PBEsol predicts that tetragonal Cd4SbAsI2 (space group I-4) has a calculated Eg^dir of 0.610 eV.